Calculated properties

## 4H-SiC [P63mc], S on C's site, 4H polytype, charge +1, spin 1/2, on the hexagonal site of C, about Cs symmetry, nucleus: C with 4 Si at 1.84 to 1.89 Å, 1.84 Å from the atom with the most spin
PBEsol on HSE06 geometries results
isotropic HFCC for ¹³C: 31.4 MHz
anisotropic ¹³C HFC A_aniso (A∥ = A_iso + 2A_aniso): 0.74 MHz
local spin population from Voronoi analysis: 0.025 electrons

## carbon (C) [Fd-3m], substitutional Pd (PdC), charge -1, spin 3/2, about Td symmetry, nucleus: C with 4 C at 1.49 to 1.56 Å, 2.58 Å from the atom with the most spin, mean of 12 alike
r²SCAN on HSE06 geometries results
remark: in a test radical the isotropic part was over 25% off the all-electron value
isotropic HFCC for ¹³C: -3.49 MHz
anisotropic ¹³C HFC A_aniso (A∥ = A_iso + 2A_aniso): 0.50 MHz